{"compound": "CdSiPAs", "space_group": "I212121, orthorhombic", "method": "GGA-PBEsol", "calculated band gap [eV]": 1.1}